Simulation summary

Y₆Bi₁₇TcO₃₆ (space group P1, no. 1) | DFT (r2SCAN) | ΔE_f: -1.9 eV/atom
BaAg₂GeS₄ (space group I4̄2m, no. 121) | hybrid DFT (HSE06) | minimum anti-site pair energy: 1.47 eV
BaCaO2 (space group Pnma) | the study of doping limits (r2SCAN, against HSE06's band edges) | n-type doping limit (E_CBM − E_F): -0.12 eV | lowest Fermi level attainable by p-type doping, referenced to the VBM: 0.24 eV
Sr₃Ga₂O₆ (space group I4/mmm, no. 139) | r2SCAN (on a learned potential's structures, which DFT didn't relax again where its forces were small, with any size correction from that potential's own relaxations) | diffusion barrier of interstitial copper along the most favourable path: 0.256 eV
SrAl₂O₄ (space group P6₃, no. 173), (101̄0) surface plane | HSE06, as a correction to r2SCAN (remark: a learned potential puts a cut that couldn't be used 0.19 J/m² lower) | HSE06 ionisation potential (IP): 7.23 eV | HSE06 electron affinity: 1.40 eV
Ta₂NbC₃ (space group Immm, no. 71) | DFT (r2SCAN) | particle elongation (Gibbs–Wulff construction): 1 | flatness of the Wulff construction: 1.01 | weighted surface energy γ̄ (Wulff shape): 1.672 J/m² | E_f of a 5 nm nanoparticle: -0.501 eV/atom | Wadell sphericity of the Wulff polyhedron: 0.81
Y2Ni2In (space group Cmmm), (010) surface, slab: large | the study of adsorption in HSE06+D4 (starting from r2SCAN's structures) | ΔE_Cl* (HSE06+D4): -2.78 eV | HSE06-D4 adsorption energy of OH: -1.93 eV | HSE06-D4 adsorption energy of Cl relative to that of OH: -0.85 eV
Sc₂InN (space group P6₃/mmc, no. 194), Liᵢ | DFT (r2SCAN) | Li binding energy (one added atom): -1.18 eV | voltage for inserting one lithium atom: -1.18 V | effective volume of one added lithium atom: 10.9 Å^3 | difference in total cell magnetic moment (with minus without one interstitial Li atom): 0.00 μB
Ti₃Tc₂Ga (space group P4/mmm, no. 123) | DFT (r2SCAN) | ΔE_f: -0.6 eV/atom
Cu₃PSe₃S (space group Cm, no. 8), (110) surface plane | band alignment (HSE06, as a correction to r2SCAN+rVV10) | HER driving force of conduction-band electrons at pH 7 from HSE06: 0.10 eV | HSE06 driving force for water oxidation at pH 7: -0.20 eV | limiting overpotential available for splitting neutral water on the most stable crystal face at the HSE06 level: -0.20 eV
ordered Mg₀.₅Zn₀.₅Te (space group P4̄m2, no. 115) | r2SCAN+rVV10 | particle elongation (Gibbs–Wulff construction): 1 | flatness of the Wulff construction: 1.04 | surface area fraction of the dominant form on the equilibrium crystal shape: 61 % | weighted surface energy γ̄ (Wulff shape): 0.44 J/m² | E_f of a 5 nm nanoparticle: -0.649 eV/atom | Wadell sphericity of the Wulff polyhedron: 0.917
ScZr₃ (space group Pm3̄m, no. 221) | r2SCAN+rVV10 | particle elongation (Gibbs–Wulff construction): 1 | flatness of the Wulff construction: 1 | weighted surface energy γ̄ (Wulff shape): 1.716 J/m² | E_f of a 5 nm nanoparticle: 0.371 eV/atom | Wadell sphericity of the Wulff polyhedron: 0.97
CaSe3 (space group P-421m) | DFT (r2SCAN) | ΔE_f: -1.0 eV/atom
Ra₂Y₂O₅ (space group Pbam, no. 55), (110) surface plane | DFT (r2SCAN) | surface energy σ: 0.7 J/m²
Ag16CuBe7Ge8S32 (space group I-4) | DFT (r2SCAN) | cell volume per atom: 20 Å3/atom
Ba₂AsS₃I (space group Pnma, no. 62) | r2SCAN+rVV10 | G: 18 GPa | Young's modulus (Y): 46 GPa